Calculated properties

[r²SCAN ΔSCF on r²SCAN+rVV10 geometries] dehydrated amorphous SiO2 surface exposing strained silicon atoms and bearing 1.4 free OH groups per square nanometer, C atom (bonded to 2 H, C and S) of intact adsorbed EtSH, areal coverage of 0.69 per square nanometer (remark: not checked against measurements; one small patch, and a learned potential made the glass; the surface is metastable, as it has a lower form; at best metastable, as a reacted form is lower): core-level C 1s binding-energy shift (relative to C bonded to 2 H, C and S in gaseous EtSH) = 0.80 eV, initial-state part of the C 1s shift (relative to C bonded to 2 H, C and S in gaseous EtSH) = 1.69 eV, final-state (screening) part of the C 1s shift (relative to C bonded to 2 H, C and S in gaseous EtSH) = -0.89 eV